Simulation summary

rev-vdW-DF2 predicts that SiBr2CH3 adsorbed on the Mo(110) surface (remark: some starts fell apart, so it may be short-lived) has a shortest bond from adsorbate Br to surface Mo of 2.72 Å, a longest C-H bond length within the adsorbate of 1.11 Å, a C-Si bond length within the adsorbate of 1.90 Å and a longest Si-Br bond length within the adsorbate of 2.61 Å.